DFT results

Task: estimate the PBE0-D3(BJ)//ωB97X-D3(BJ) result for the gas-phase ion-pair formation e⁻ + NbO(OMe)3 → Nb(OMe)3⁺ + O⁻ + e⁻ (remark: not checked against measurements).
Answer: reaction threshold energy from thermochemistry at 0 K 11.83 eV

Q: What does B2GP-PLYP-D3(BJ)//ωB97X-D3(BJ) give for the gas-phase dissociative ionization e⁻ + GeMe2(NMe2) → GeMe2⁺ + NMe2 + 2 e⁻ (remark: not checked against measurements)?
A: The reaction threshold energy from thermochemistry at 0 K is 9.90 eV.

Task: estimate the r2SCAN-D4//ωB97X-D3(BJ) result for the gas-phase dissociative electron attachment e⁻ + SiMe3(OCH2CF3) → SiMe3 + OCH2CF3⁻ (remark: not checked against measurements).
Answer: reaction threshold energy from thermochemistry at 0 K 2.46 eV

Q: What does B2GP-PLYP-D3(BJ)//ωB97X-D3(BJ) give for the gas-phase dissociative electron attachment e⁻ + SiCpCl3 → SiCpCl2 + Cl⁻ (remark: not checked against measurements)?
A: The reaction threshold energy from thermochemistry at 0 K is 1.19 eV.